We ran PBEsol on HSE06 bands with spin–orbit coupling on B1 CdS (+1% biaxial strain in the (111) plane) (remark: doubtful) and found that its one-third of the trace of the electron mobility tensor at room temperature is 187.7 cm²/(V s), its mean mobility of electrons parallel to the strained plane at room temperature is 189.3 cm²/(V s), its electron mobility perpendicular to the strained plane at room temperature is 184.5 cm²/(V s), its Tr(μh)/3 at room temperature is 25.38 cm²/(V s), its average μh in the strain plane at room temperature is 21.40 cm²/(V s) and its μh (300 K, perpendicular to the strained plane) is 33.34 cm²/(V s). As measured, unstrained CdS (hexagonal, P63mc) has an electron mobility of 300 cm²/(V s) (300 K) and a hole mobility of 50 cm²/(V s) (300 K, highest reported).